Computed values

HSE06-D3(BJ)//r²SCAN+rVV10 run on a-SiO2 with an OH site density of 4.1 sites/nm², reaction O-[C3H9Si]* + Mo(NtBu)2(NMe2)2 → O-Mo(NtBu)2(NMe2)* + [C3H9Si]NMe2 (Mo(NtBu)2(NMe2)2 = bis(tert-butylimido)bis(dimethylamido)molybdenum) at a full inhibitor layer of (dimethylamino)trimethylsilane (bound by SiMe3(NMe2) + H* → SiC3H9* + C2H7N; 2.8 per nm²), 1.45 nm² cell (remark: not checked against measurements; from a constrained structure, not a true saddle; one patch of a glass that a learned potential made; the slab has a lower form) finished: E_TS − E(separated reactants) = 1.88 eV, barrier height measured from the adsorbed state = 2.61 eV